| compound | case | functional | polar angle θ of the displacement relative to c (defect C) [degrees] |
|---|---|---|---|
| α-quartz SiO₂ | C–F defect pair (C(Si)–F(O)), charge -1, C1 symmetry, local vibrational mode: the 2nd highest of 3, in a phonon gap | DFT-r2SCAN | 52 |